| Compound | Space group | Case | Theory | Calculated Eg [eV] |
|---|---|---|---|---|
| BNbO4 | F-43m | (110) surface, 5.4 Å film | HISS+SOC | 1.98 |
| (001)-oriented Mo8TaW2 surface | C2/m | 17.8 Å thick film | HSE06 | 0.00 |
| (11-20)-oriented Co2PtTe6 surface | P-31m | 13.4 Å thick film | HSE06 | 0.00 |
| (100)-oriented Co2Hf2In surface | P4/mbm | 3.5 Å thick film | HSEsol | 0.00 |
| Al6Co2NiRh3 | Immm | - | v2-sregTM | 0.00 |
| HfS4Se4Sn3 | Cm | - | HSE06+D3 | 1.20 |
| (11-20)-oriented Al4AsInSb4 surface | R3m | 8.7 Å thick film | HSE06 | 1.39 |
| TaRh2 | Cmmm | (010) surface, 11.9 Å film | MVS | 0.00 |
| (001)-oriented CrHf2N3 surface | I4/mmm | 6.6 Å thick film | PBEsol+DMFT | 0.00 |
| ZrW2MoN2 | P4mm | (110) surface, 4.3 Å film | HSE06 | 0.00 |
| (101)-oriented Ga2Ni2Sr surface | I4/mmm | 11.5 Å thick film | N12 | 0.00 |
| Bi2Sb2Se5Te | - | 2D sheet | HSE06@PBE | 1.07 |
| (110)-oriented Al3CuNi4 surface | P4/mmm | 8.1 Å thick film | LDA | 0.00 |
| InNOZn | Pmc2_1 | - | GW (G0W0 from r2SCAN) | 0.72 |
| (001)-oriented Mg4Sr surface | I4/m | 10.6 Å thick film | HISS | 0.00 |
| AlGaGe | F-43m | - | r2SCAN | 0.00 |